LuAl (space group Pbcm), r2SCAN-optimized geometry with lattice parameters c < a < b / LAK / Sharvin conductance per unit area through the (111) plane 0.337 ×10¹⁵ S/m²
CrGa4 (space group Im-3m), structure optimized with r2SCAN / r²SCAN / Sharvin conductance per unit area through the (001) plane 0.0683 ×10¹⁵ S/m² / Sharvin conductance per unit area through the (110) plane 0.0684 ×10¹⁵ S/m² / Sharvin conductance per unit area through the (111) plane 0.0704 ×10¹⁵ S/m²
BaCuSn2 (space group Cmcm), r2SCAN structure, axes c < a < b / r²SCAN+SOC / Sharvin conductance per unit area through the (001) plane 0.428 ×10¹⁵ S/m² / Sharvin conductance per unit area through the (100) plane 0.394 ×10¹⁵ S/m² / Sharvin conductance per unit area through the (010) plane 0.199 ×10¹⁵ S/m² / Sharvin conductance per unit area through the (110) plane 0.394 ×10¹⁵ S/m² / Sharvin conductance per unit area through the (101) plane 0.386 ×10¹⁵ S/m² / Sharvin conductance per unit area through the (011) plane 0.422 ×10¹⁵ S/m²
Nb7Ru6B8 (space group P6/m), structure optimized with r2SCAN / HSE / Sharvin conductance per unit area through the (0001) plane 0.465 ×10¹⁵ S/m² / Sharvin conductance per unit area through the (10-10) plane 0.186 ×10¹⁵ S/m² / Sharvin conductance per unit area through the (11-20) plane 0.183 ×10¹⁵ S/m² / Sharvin conductance per unit area through the (10-11) plane 0.445 ×10¹⁵ S/m²
Y2Rh3Ge (space group R-3m), r2SCAN structure / r²SCAN+SOC / Sharvin conductance per unit area through the (0001) plane 0.752 ×10¹⁵ S/m² / Sharvin conductance per unit area through the (10-10) plane 0.434 ×10¹⁵ S/m² / Sharvin conductance per unit area through the (11-20) plane 0.419 ×10¹⁵ S/m² / Sharvin conductance per unit area through the (10-11) plane 0.493 ×10¹⁵ S/m²
C14 ScOs2, structure optimized with r2SCAN / r²SCAN+SOC / Sharvin conductance per unit area through the (0001) plane 0.808 ×10¹⁵ S/m² / Sharvin conductance per unit area through the (10-10) plane 0.419 ×10¹⁵ S/m² / Sharvin conductance per unit area through the (11-20) plane 0.424 ×10¹⁵ S/m² / Sharvin conductance per unit area through the (10-11) plane 0.588 ×10¹⁵ S/m²
Zr2Au2In (space group P4/mbm), r2SCAN structure / GGA-PBEsol / Sharvin conductance per unit area through the (001) plane 0.488 ×10¹⁵ S/m² / Sharvin conductance per unit area through the (100) plane 0.308 ×10¹⁵ S/m² / Sharvin conductance per unit area through the (110) plane 0.296 ×10¹⁵ S/m² / Sharvin conductance per unit area through the (101) plane 0.475 ×10¹⁵ S/m² / Sharvin conductance per unit area through the (111) plane 0.458 ×10¹⁵ S/m²
rammelsbergite (NiAs2) (space group Pnnm), r2SCAN structure, axes c < a < b / LAK / Sharvin conductance per unit area through the (111) plane 0.412 ×10¹⁵ S/m²
ZrSi2-type hafnium disilicide / RPBE (remark: not checked against measurements) / Sharvin conductance per unit area through the (001) plane 0.423 ×10¹⁵ S/m² / Sharvin conductance per unit area through the (100) plane 0.375 ×10¹⁵ S/m² / Sharvin conductance per unit area through the (010) plane 0.227 ×10¹⁵ S/m² / Sharvin conductance per unit area through the (110) plane 0.369 ×10¹⁵ S/m² / Sharvin conductance per unit area through the (101) plane 0.393 ×10¹⁵ S/m² / Sharvin conductance per unit area through the (011) plane 0.415 ×10¹⁵ S/m²
Sc2Ni2Sn (space group P4/mbm), r2SCAN structure / GGA-PBEsol / Sharvin conductance per unit area through the (001) plane 0.752 ×10¹⁵ S/m² / Sharvin conductance per unit area through the (100) plane 0.453 ×10¹⁵ S/m² / Sharvin conductance per unit area through the (110) plane 0.441 ×10¹⁵ S/m² / Sharvin conductance per unit area through the (101) plane 0.752 ×10¹⁵ S/m² / Sharvin conductance per unit area through the (111) plane 0.736 ×10¹⁵ S/m²
FeB-type titanium monosilicide (space group Pnma) / r²SCAN+SOC (remark: not checked against measurements) / Sharvin conductance per unit area through the (001) plane 0.228 ×10¹⁵ S/m² / Sharvin conductance per unit area through the (100) plane 0.233 ×10¹⁵ S/m² / Sharvin conductance per unit area through the (010) plane 0.247 ×10¹⁵ S/m² / Sharvin conductance per unit area through the (110) plane 0.241 ×10¹⁵ S/m² / Sharvin conductance per unit area through the (101) plane 0.236 ×10¹⁵ S/m² / Sharvin conductance per unit area through the (011) plane 0.245 ×10¹⁵ S/m²
SrNiSn3 (space group I4mm), r2SCAN structure / r²SCAN+SOC / Sharvin conductance per unit area through the (001) plane 0.305 ×10¹⁵ S/m² / Sharvin conductance per unit area through the (100) plane 0.369 ×10¹⁵ S/m² / Sharvin conductance per unit area through the (110) plane 0.366 ×10¹⁵ S/m² / Sharvin conductance per unit area through the (101) plane 0.369 ×10¹⁵ S/m² / Sharvin conductance per unit area through the (111) plane 0.368 ×10¹⁵ S/m²
ScCu2Si2 (space group I4/mmm), structure optimized with r2SCAN / LAK / Sharvin conductance per unit area through the (001) plane 0.389 ×10¹⁵ S/m² / Sharvin conductance per unit area through the (100) plane 0.414 ×10¹⁵ S/m² / Sharvin conductance per unit area through the (110) plane 0.401 ×10¹⁵ S/m² / Sharvin conductance per unit area through the (101) plane 0.414 ×10¹⁵ S/m² / Sharvin conductance per unit area through the (111) plane 0.399 ×10¹⁵ S/m²
Sr2Rh (space group Fm-3m), r2SCAN structure / HSE (remark: the lattice has imaginary phonons at 295 K in one or more functionals) / Sharvin conductance per unit area through the (001) plane 0.409 ×10¹⁵ S/m² / Sharvin conductance per unit area through the (110) plane 0.443 ×10¹⁵ S/m² / Sharvin conductance per unit area through the (111) plane 0.467 ×10¹⁵ S/m²
LaCuSn (space group P63/mmc), r2SCAN structure / HSE / Sharvin conductance per unit area through the (0001) plane 0.0800 ×10¹⁵ S/m² / Sharvin conductance per unit area through the (10-10) plane 0.142 ×10¹⁵ S/m² / Sharvin conductance per unit area through the (11-20) plane 0.146 ×10¹⁵ S/m² / Sharvin conductance per unit area through the (10-11) plane 0.138 ×10¹⁵ S/m²
CaPtP (space group Pmc21), r2SCAN structure, axes a < c < b / GGA-PBEsol (remark: it has a gap, or nearly one, in some functional, so may be no metal) / Sharvin conductance per unit area through the (111) plane 0.0560 ×10¹⁵ S/m²
Ag5Pb2O6 (space group P-31m), structure optimized with r2SCAN / r²SCAN / Sharvin conductance per unit area through the (0001) plane 0.124 ×10¹⁵ S/m² / Sharvin conductance per unit area through the (10-10) plane 0.170 ×10¹⁵ S/m² / Sharvin conductance per unit area through the (11-20) plane 0.169 ×10¹⁵ S/m² / Sharvin conductance per unit area through the (10-11) plane 0.145 ×10¹⁵ S/m²
LaRu3B2 (space group P6/mmm), structure optimized with r2SCAN / r²SCAN+SOC / Sharvin conductance per unit area through the (0001) plane 0.722 ×10¹⁵ S/m² / Sharvin conductance per unit area through the (10-10) plane 0.614 ×10¹⁵ S/m² / Sharvin conductance per unit area through the (11-20) plane 0.612 ×10¹⁵ S/m² / Sharvin conductance per unit area through the (10-11) plane 0.731 ×10¹⁵ S/m²
Ba2Mg17 (space group R-3m), structure optimized with r2SCAN / r²SCAN / Sharvin conductance per unit area through the (0001) plane 0.371 ×10¹⁵ S/m² / Sharvin conductance per unit area through the (10-10) plane 0.331 ×10¹⁵ S/m² / Sharvin conductance per unit area through the (11-20) plane 0.328 ×10¹⁵ S/m² / Sharvin conductance per unit area through the (10-11) plane 0.341 ×10¹⁵ S/m²
Na2Tl (space group C2221), r2SCAN structure, axes a < c < b / r²SCAN+SOC (remark: its Fermi surface is small, so slight doping could change this greatly) / Sharvin conductance per unit area through the (001) plane 0.0448 ×10¹⁵ S/m² / Sharvin conductance per unit area through the (100) plane 0.0573 ×10¹⁵ S/m² / Sharvin conductance per unit area through the (010) plane 0.0442 ×10¹⁵ S/m² / Sharvin conductance per unit area through the (110) plane 0.0539 ×10¹⁵ S/m² / Sharvin conductance per unit area through the (101) plane 0.0541 ×10¹⁵ S/m² / Sharvin conductance per unit area through the (011) plane 0.0468 ×10¹⁵ S/m²
AgCdSb (space group F-43m), structure optimized with r2SCAN / LAK (remark: without dispersion, so weakly bound layers or chains may lie too far apart) / Sharvin conductance per unit area through the (001) plane 0.367 ×10¹⁵ S/m² / Sharvin conductance per unit area through the (110) plane 0.377 ×10¹⁵ S/m² / Sharvin conductance per unit area through the (111) plane 0.386 ×10¹⁵ S/m²
NiCuSb2 (space group P-3m1) / LAK (remark: not checked against measurements) / Sharvin conductance per unit area through the (0001) plane 0.536 ×10¹⁵ S/m² / Sharvin conductance per unit area through the (10-10) plane 0.664 ×10¹⁵ S/m² / Sharvin conductance per unit area through the (11-20) plane 0.673 ×10¹⁵ S/m² / Sharvin conductance per unit area through the (10-11) plane 0.609 ×10¹⁵ S/m² / average Sharvin conductance per unit area over all plane orientations 0.619 ×10¹⁵ S/m²
Cu7Cd4As (space group Pnnm), r2SCAN structure, axes c < a < b / LAK / Sharvin conductance per unit area through the (111) plane 0.420 ×10¹⁵ S/m²
lanthanum nickel borocarbide (LaNi2B2C) (space group I4/mmm), structure optimized with r2SCAN / HSE / Sharvin conductance per unit area through the (001) plane 0.421 ×10¹⁵ S/m² / Sharvin conductance per unit area through the (100) plane 0.689 ×10¹⁵ S/m² / Sharvin conductance per unit area through the (110) plane 0.685 ×10¹⁵ S/m² / Sharvin conductance per unit area through the (101) plane 0.664 ×10¹⁵ S/m² / Sharvin conductance per unit area through the (111) plane 0.673 ×10¹⁵ S/m²